| Formula | Space group | Case | Theory | Result |
|---|---|---|---|---|
| BeZnSeTe | Pmm2, No. 25 | -3% biaxial strain parallel to (010), zero out-of-plane strain | r2SCAN+D3(BJ) | energy relative to the unstrained cell 22.37 meV/atom; mean in-plane stress, positive in tension -5.396 GPa |
| intermetallic Mn3Co3Ni2 | Immm, No. 71 | (100) biaxial strain, ε = +2% | PET-OMat-S (machine-learned potential) | energy relative to the unstrained cell 4.057 meV/atom; mean in-plane stress, positive in tension 2.925 GPa |
| ordered Mg0.2Zn0.8Se0.8Te0.2 | Imm2, No. 44 | -3.6% biaxial strain parallel to (001), zero out-of-plane strain | PET-MAD-S 1.6+D3(BJ) (machine-learned potential) | energy relative to the unstrained cell 26.53 meV/atom; mean in-plane stress, positive in tension -5.307 GPa |
| MgSnP2O8 | C2/m, No. 12 | (010) biaxial strain, ε = -0.5% | MACE-MPA-0 (machine-learned potential) | energy relative to the unstrained cell 0.228 meV/atom; mean in-plane stress, positive in tension -0.625 GPa |
| indium aluminum oxide (InAlO3) | R3c, No. 161 | (0001) biaxial strain, ε = -1.5% | PET-MAD-S 1.6 (machine-learned potential) | energy relative to the unstrained cell 7.260 meV/atom; mean in-plane stress, positive in tension -7.742 GPa |
| V3As2 | P4/m | -3% biaxial strain in the (110) plane | CHGNet 0.3.0 (machine-learned potential) | energy relative to the unstrained cell 7.193 meV/atom; mean in-plane stress, positive in tension -2.556 GPa |
| hcp Ni | - | (10-10) biaxial strain, ε = -2% | MACE-MPA-0 (machine-learned potential) | energy relative to the unstrained cell 9.767 meV/atom; mean in-plane stress, positive in tension -7.367 GPa |
| GeSi5 | C222 | +3% biaxial strain in the (001) plane, other dimensions held | SG4 | energy relative to the unstrained cell 22.67 meV/atom; mean in-plane stress, positive in tension 5.658 GPa |
| GeSiO4 | I41md | +1.5% biaxial strain in the (001) plane | PET-OMAD-S (machine-learned potential) | energy relative to the unstrained cell 4.724 meV/atom; mean in-plane stress, positive in tension 5.647 GPa |
| ordered GaP0.25As0.25Sb0.5 | Cm, No. 8 | +6.75% [001]/[010] shear strain | PET-OMat-S (machine-learned potential) | energy relative to the unstrained cell 12.54 meV/atom; shear stress 2.282 GPa |
| indium sulfide (InS) | Pnnm, No. 58 | +1.12% [010]/[100] shear strain | MACE-MPA-0 (machine-learned potential) | energy relative to the unstrained cell 0.207 meV/atom; shear stress 0.240 GPa |
| iron nickel boride (FeNi7B4) | Cmm2, No. 35 | +1.5% [001]/[010] shear strain | PET-OMat-S (machine-learned potential) | energy relative to the unstrained cell 0.577 meV/atom; shear stress 1.379 GPa |
| MnSbS2Br | C2/m, No. 12 | (001) biaxial strain, ε = -3% | MACE-MPA-0 (machine-learned potential) | energy relative to the unstrained cell 9.653 meV/atom; mean in-plane stress, positive in tension -2.180 GPa |
| intermetallic TaPd7 | I4/mmm, No. 139 | (110) biaxial strain, ε = -1.5% | SevenNet-0 (machine-learned potential) | energy relative to the unstrained cell 4.778 meV/atom; mean in-plane stress, positive in tension -3.275 GPa |
| Hf3ZrCN2 | R3m | +1.5% uniaxial strain along [11-20] | PET-OMAD-S (machine-learned potential) | energy relative to the unstrained cell 2.775 meV/atom; uniaxial stress, positive in tension 4.389 GPa |
| yttrium scandium aluminum oxide (Y2ScAlO6) | R-3, No. 148 | +1.6% strain applied along the [0001] axis | SevenNet-l3i5 (machine-learned potential) | energy relative to the unstrained cell 1.937 meV/atom; uniaxial stress, positive in tension 3.296 GPa |